Computed values

formula; system; method; remark; O 1s BE shift (initial state only) vs. mean O BE of the defect-free film [eV]; initial-state chemical shift of the O 1s XPS binding energy from the same atom's defect-free value [eV]
amorphous InGaZnO4 of low density (5.24 g/cm³); "O atom (bonded to 2 In, 1 Ga and 1 Zn; 2.93 Å from the defect) at interstitial H (charge -1; as H on metal; nearest metals Ga at 1.6 Å, Zn at 1.8 Å, Ga at 3.0 Å, Zn at 3.2 Å and Ga at 3.3 Å)"; r²SCAN; "not checked against measurements; a learned potential made the glass; usually not the lowest form at this charge; without the cell's charged background, about 0.2 eV higher per unit of positive charge; with the core hole its sign may differ"; 0.17; 0.08